amorphous In-Ga-Zn oxide (In:Ga:Zn = 2:1:1), O atom (bonded to 3 In and 1 Ga at 1.89 to 2.45 Å), defect-free, quenched sample 6 by LAK on r²SCAN geometries (remark: such values missed their lab check; a learned potential made the glass) → C_Q(¹⁷O) 2.57 MHz
amorphous Al2O3 with 7.2 OH per nm², reaction O-[C4H12NSi]* + AlMe2(OiPr) → O-AlMe(OiPr)* + [C4H12NSi]Me (AlMe2(OiPr) = isopropoxodimethylaluminium) at a full inhibitor layer of bis(dimethylamino)dimethylsilane (bound by SiMe2(NMe2)2 + H* → SiC4H12N* + C2H7N; 1.8 per nm²), less one molecule per cell,, 1.11 nm² cell by optB88-vdW//r²SCAN+rVV10 (remark: not checked against measurements; from a constrained structure, not a true saddle; one patch of a glass that a learned potential made; other bonds change too; the slab has a lower form) → apparent activation energy relative to the separated reactants -0.74 eV, reaction barrier from the adsorbed state 1.79 eV
initially bare Ni(111), after adsorbing 6.4 Cl per nm², reaction 1/2 Cl2(g) → Cl(surface), 0.62 nm² cell by rev-vdW-DF2//r²SCAN+rVV10 (remark: r2SCAN+rVV10 missed its lab check; its electronic state is in doubt) → mean ΔE_rxn from zero up to this coverage -2.18 eV, mean energy of reaction for raising the coverage from 4.8 per nm² to this value -2.17 eV
second transition state in the aqueous cleavage of the Si-O bond of Si(CH3)(OH)2-OH (a cluster model of a low-k organosilicate) by HF with H3O⁺, 3 further explicit waters, etchant at 1 mol/L, its parts already together, associative path; at this point: Si-O breaks by B3LYP-D4/C-PCM → silicon–oxygen separation along the bond to the leaving group 2.249 Å, magnitude of the unstable-mode frequency 101 cm-1